Computed values

When single-layer Ga2Se3 with an α-In2Se3-type structure (biaxial strain: -1%, polarization reversal: uniform, lattice: fixed) is calculated with r2SCAN+rVV10 (remark: not checked against measurements), the switching barrier is 55.52 meV per 5-atom cell.